Computed values

Compound	Symmetry	Case	Functional	K_0 [GPa]
ScIrCoGe	F-43m, cubic	same cell size and shape as ScIrCoSn	r²SCAN	98
W2B3	Cmcm, orthorhombic	-	r²SCAN	346
MgNi2Al	P6_3/mmc, hexagonal	-	HSE	101
Li2CaY3S6	C2/m	-	GGA-PBEsol	62